Within rev-vdW-DF2, the band of the Mo-N stretch of N bonded to two C and Mo (3 modes per cell) at the reacting site before the step O-Mo(NMe2)3* → O-MoH(NMe2)2* + MeN=CH2 (earlier: Mo(NMe2)4 binds at O-H and loses NMe2 as HNMe2) on α-cristobalite SiO2(101) with 4.9 single silanols per nm² (1.6 nm² cell) (remark: such values missed their lab check in r2SCAN+rVV10; less sure, as it couples to atoms that were held) is found to have a harmonic wavenumber (intensity-weighted mean) of 531 cm-1.